Calculated properties

| crystal | space group | system | method | result |
|---|---|---|---|---|
| BSbO4(110) surface | I41/amd | 8.9 Å film | DFT (r2SCAN) | mean nearest-neighbor separation 1.586 Å; film thickness measured between the outermost atomic centers 8.522 Å; minimum interatomic distance 1.471 Å |
| RuCoGa2(110) surface | P4/mmm | 8.2 Å film | DFT (LDA) | mean nearest-neighbor separation 2.449 Å; film thickness measured between the outermost atomic centers 6.441 Å; minimum interatomic distance 2.371 Å |
| CsKBr2(11-20) surface | R-3m | 5.0 Å film | DFT-PBE | mean nearest-neighbor separation 3.241 Å; film thickness measured between the outermost atomic centers 2.650 Å; minimum interatomic distance 3.161 Å |
| WMo2Ni2(100) surface | C2/m | 15.9 Å film | DFT-PBE | mean nearest-neighbor separation 2.575 Å; film thickness measured between the outermost atomic centers 14.49 Å; minimum interatomic distance 2.522 Å |
| TaNb3V2C6(100) surface | C2/m | 13.8 Å film | DFT-PBEsol | mean nearest-neighbor separation 2.105 Å; film thickness measured between the outermost atomic centers 12.35 Å; minimum interatomic distance 1.962 Å |
| In3GaTe4(100) surface | I-42m | 8.3 Å film | DFT (r2SCAN) | mean nearest-neighbor separation 2.849 Å; film thickness measured between the outermost atomic centers 7.254 Å; minimum interatomic distance 2.620 Å |
| TaNb2N3 | - | (10-10) film, about 7 Å thick ({11-20} on the underlying hexagonal axes), with P for the outermost N | DFT-PBE | mean nearest-neighbor separation 2.265 Å; z_max − z_min of the atomic positions 7.218 Å; shortest interatomic distance between a substituted site and the remainder of the film 2.496 Å |
| ferrous chloride | R-3m | two-dimensional structure, 2 layers | rev-vdW-DF2 | mean nearest-neighbor separation 2.449 Å; z_max − z_min of the atomic positions 8.728 Å; avg. interlayer spacing 5.903 Å |
| AgCu | - | (001) film, about 9 Å thick, with Ni for the outermost Ag | DFT-PBEsol | mean nearest-neighbor separation 2.478 Å; z_max − z_min of the atomic positions 6.281 Å; shortest interatomic distance between a substituted site and the remainder of the film 2.391 Å |
| NaN3 | C2/m | (100) surface, 8.9 Å film | DFT-PBEsol | mean nearest-neighbor separation 1.496 Å; film thickness measured between the outermost atomic centers 6.673 Å; minimum interatomic distance 1.177 Å |
| GaAlNAs | R3m | (11-20) surface, 5.3 Å film | DFT-PBE | mean nearest-neighbor separation 2.040 Å; film thickness measured between the outermost atomic centers 4.596 Å; minimum interatomic distance 1.845 Å |
| LaPtIn(10-10) surface | P-62m | 6.6 Å film | DFT (r2SCAN) | mean nearest-neighbor separation 2.875 Å; film thickness measured between the outermost atomic centers 5.165 Å; minimum interatomic distance 2.739 Å |